Calculated properties

crystal & symmetry & case & theory & remark & result \\
\hline
C54 TiSi₂ & Fddd & - & HLE17 & - & density of states within about 0.4 eV of the Fermi energy 0.403 states/eV per atom \\
AuPd₅As & P4/mmm & - & DFT-PBEsol & - & density of states within about 0.4 eV of the Fermi energy 0.543 states/eV per atom \\
AlRhRuSi & F4̄3m & - & DFT-PBEsol & - & density of states within about 0.4 eV of the Fermi energy 0.345 states/eV per atom \\
NiCrMg₆O₈ & P4/mmm & - & DFT (LDA) & - & density of states within about 0.4 eV of the Fermi energy 0.159 states/eV per atom; spin polarization near EF -19.33 %; maximum spin magnetic moment on a single atom 3.254 μB \\
Mo₃TaS₄Te₄ & Pm & I-on-Te substitution (ITe) (site 3 of 4), 1 in 8 & vdW-DF2 & - & density of states within about 0.4 eV of the Fermi energy 0.255 states/eV per atom \\
AlTi₄ & C2/c & Sn-on-Al substitution (SnAl), 1 in 6 & r2SCAN+SOC & doubtful: the average over energy may be far from the value at the Fermi level itself, and can even change the other way & density of states within about 0.4 eV of the Fermi energy 1.180 states/eV per atom \\
Al₄Mo₁₁Nb & I4̄2m & - & HSE12s & - & density of states within about 0.4 eV of the Fermi energy 0.337 states/eV per atom \\
SnTa₂HfSe₈ & P2/m & neutral Ta interstitial (Taᵢ), 36-atom cell & r2SCAN+D3(BJ) & - & density of states within about 0.4 eV of the Fermi energy 0.277 states/eV per atom \\